Calculated properties

We ran HSE06 on r2SCAN+rVV10 geometries on monoclinic (P21/c) ZrO2 with Sn on 6.25% of the cation sites (clamped to the polar phase's (111) plane at 0% biaxial strain, in its own lowest orientation, one quasi-random Zr30Sn2O64 cell) (remark: not checked against measurements; the monoclinic phase is strongly distorted) and found that its calculated VBM–CBM gap (counting any defect levels) is 5.62 eV.
We ran DFT-r2SCAN on rock salt AlN with Mg on 12.5% of the cation sites and compensating vacancies on 4.17% of the N sites (stress-free, one quasi-random Al42Mg6N46 cell) (remark: the same calculation in HSE06 missed its lab check) and found that its calculated VBM–CBM gap (counting any defect levels) is 1.45 eV.
When lanthanum and tantalum co-doped HfO2, antipolar orthorhombic phase (Pbca), at 6.25% and 6.25% of cation sites, respectively (epitaxial constraint: polar phase (001), biaxial strain +2%, orientation of lowest energy for this phase, 1 SQS, Hf28La2Ta2O64) is calculated with DFT (LDA) (remark: not checked against measurements), the calculated VBM–CBM gap (counting any defect levels) is 3.45 eV.
When parallel bilayer GaS with AbbA BccB stacking (compressed along the stacking direction at 2 GPa, stacking written bottom first, anions in caps) is calculated with r2SCAN+rVV10 (remark: not checked against measurements), the calculated VBM–CBM gap is 2.21 eV.
When Ca-substituted ZnS in the zinc blende structure, with a Ca cation site fraction of 16.7% (unstressed, disorder represented by a single Zn40Ca8S48 quasirandom cell) is calculated with DFT-r2SCAN (remark: the same calculation in HSE06 missed its lab check), the calculated VBM–CBM gap (counting any defect levels) is 2.76 eV.
When Na-doped polar orthorhombic Hf0.5Zr0.5O2 (Pca2₁) with Na on 6.25% of cation sites and charge-compensating vacancies on 4.69% of O sites (unstressed, disorder represented by a single Hf15Zr15Na2O61 quasirandom cell) is calculated with DFT-HSE06 (remark: not checked against measurements), the calculated VBM–CBM gap (counting any defect levels) is 5.34 eV.
When Sc-doped polar orthorhombic HfO2 (Pca2₁) with Sc on 6.25% of cation sites and charge-compensating vacancies on 1.56% of O sites ((111) thin film under +1% biaxial strain, one quasirandom Hf30Sc2O63 supercell) is calculated with DFT-PBEsol (remark: not checked against measurements), the calculated VBM–CBM gap (counting any defect levels) is 3.55 eV.
When La/H co-doped Hf0.5Zr0.5O2 (antipolar o-phase, Pbca, 6.25% La on cation sites, 3.12% H on anion sites) (unstressed, disorder represented by a single Hf15Zr15La2O62H2 quasirandom cell) is calculated with HSE06 on r2SCAN+rVV10 geometries (remark: not checked against measurements), the calculated VBM–CBM gap (counting any defect levels) is 5.41 eV.
We ran DFT-r2SCAN on monolayer CuSbP2Se6 in the CuInP2S6 structure (relaxed from a polar start, dipole up) (remark: not checked against measurements) and found that its calculated VBM–CBM gap is 1.51 eV.
We ran DFT-PBEsol on cubic rocksalt (B1) ZnO doped with titanium on 4.17% of the cation sites, charge-balanced by vacancies on 4.17% of the cation sites (unstressed, disorder represented by a single Zn44Ti2O48 quasirandom cell) (remark: the same calculation in HSE06 missed its lab check) and found that its calculated VBM–CBM gap (counting any defect levels) is 1.08 eV.
We ran DD-PBE0 on r2SCAN+rVV10 geometries on rutile TiO2 codoped with 1 Mg_Ti and 2 Sb_Ti per 16 f.u. (lowest-energy configuration found, relaxed to zero stress, space group Cm) (remark: not checked against measurements; the rutile cell can't hold a distortion that may lower it; its symmetry isn't settled) and found that its calculated VBM–CBM gap is 3.17 eV.
We ran DFT-PBEsol on Hf0.5Zr0.5O2:Ba,Nb (6.25 and 12.5 cat%, respectively) in the monoclinic P21/c phase (unstressed, disorder represented by a single Hf13Zr13Nb4Ba2O64 quasirandom cell) (remark: not checked against measurements; the monoclinic phase is strongly distorted) and found that its calculated VBM–CBM gap (counting any defect levels) is 2.61 eV.
We ran HSE06 on r2SCAN+rVV10 geometries on wurtzite GaN with In on 8.33% of the cation sites ((0001) film at -1% biaxial strain, one quasi-random Ga44In4N48 cell, lowest unconstrained path found for polarization reversal in 48 formula units) and found that its calculated VBM–CBM gap (at the transition state) is 2.90 eV.
When tetragonal (P42/nmc) Hf0.5Zr0.5O2:Al,Cl with Al at a cation-site fraction of 6.25% and Cl at an anion-site fraction of 3.12% (unstressed, disorder represented by a single Hf15Zr15Al2O62Cl2 quasirandom cell) is calculated with HSE06 on r2SCAN+rVV10 geometries (remark: not checked against measurements), the calculated VBM–CBM gap (counting any defect levels) is 5.74 eV.
We ran DFT (LDA) on monoclinic (P21/c) Hf0.5Zr0.5O2 with Al on 12.5% of the cation sites and W on 6.25% of the cation sites (stress-free, one quasi-random Hf13Zr13Al4W2O64 cell) (remark: not checked against measurements) and found that its calculated VBM–CBM gap (counting any defect levels) is 2.47 eV.
We ran HSE06 on r2SCAN+rVV10 geometries on t-Hf0.25Zr0.75O2:Ca (P42/nmc) with 6.25% Ca on the cation sublattice and 3.12% charge-compensating V_O on the O sublattice (unstressed, disorder represented by a single Zr23Hf7Ca2O62 quasirandom cell) (remark: not checked against measurements; the tetragonal cell is distorted, and is tetragonal only on average) and found that its calculated VBM–CBM gap (counting any defect levels) is 5.57 eV.
We ran HSE06 on r2SCAN+rVV10 geometries on polar Pca2₁ ZrO2 with cation-site fractions of 6.25% Al and 6.25% Ta ((001) film, -2% biaxial strain, Zr28Al2Ta2O64 SQS cell, homogeneous polarization switching via Pbcm with O crossing the cation planes) and found that its calculated VBM–CBM gap (at the transition state) is 5.05 eV.
We ran HSE06 on r2SCAN+rVV10 geometries on a bilayer of MoSiGeN4 (N-Ge-N-Mo-N-Si-N from the bottom) on MoSiGeN4 (N-Si-N-Mo-N-Ge-N from the bottom) in AbBcBbA CbBaBbC stacking (sites lettered from the bottom, anions in capitals) (remark: not checked against measurements) and found that its calculated VBM–CBM gap is 1.79 eV.
When scandium-doped wurtzite ZnO (12.5% of the cation sites) with 6.25% compensating cation vacancies (unstressed, disorder represented by a single Zn39Sc6O48 quasirandom cell) is calculated with DFT (LDA) (remark: the same calculation in HSE06 missed its lab check), the calculated VBM–CBM gap (counting any defect levels) is 1.24 eV.
We ran DD-PBE0 on r2SCAN+rVV10 geometries on lanthanum- and vanadium-doped TiO2 anatase (1 La and 1 V in place of titanium in 16 formula units) (relaxed to zero stress, lowest-energy configuration sampled, SG P1) (remark: not checked against measurements) and found that its calculated VBM–CBM gap is 3.35 eV.
When antipolar orthorhombic (Pbca) HfO2 with Ce on 12.5% of the cation sites (clamped to the polar phase's (111) plane at +2% biaxial strain, in its own lowest orientation, one quasi-random Hf28Ce4O64 cell) is calculated with DFT (LDA) (remark: not checked against measurements), the calculated VBM–CBM gap (counting any defect levels) is 2.03 eV.
When Sc/Cl co-doped ZrO2 (antipolar o-phase, Pbca, 6.25% Sc on cation sites, 3.12% Cl on anion sites) (unstressed, disorder represented by a single Zr30Sc2O62Cl2 quasirandom cell) is calculated with HSE06 on r2SCAN+rVV10 geometries (remark: not checked against measurements), the calculated VBM–CBM gap (counting any defect levels) is 5.33 eV.
We ran HSE06 on r2SCAN+rVV10 geometries on wurtzite-type AlN with calcium substituted on 16.7% and hafnium on 16.7% of the cation sites ((0001) film, in-plane biaxial strain +1%, a single quasi-random Al32Ca8Hf8N48 configuration, best (lowest) unconstrained path found for reversing P in 48 f.u.) and found that its calculated VBM–CBM gap (at the transition state) is 3.27 eV.
We ran DFT-HSE06 on Hf0.5Zr0.5O2 (polar orthorhombic, No. 29) doped with Ga on 3.12% of cation sites and F on 1.56% of anion sites (unstressed, disorder represented by a single Zr16Hf15GaO63F quasirandom cell) (remark: not checked against measurements) and found that its calculated VBM–CBM gap (counting any defect levels) is 5.72 eV.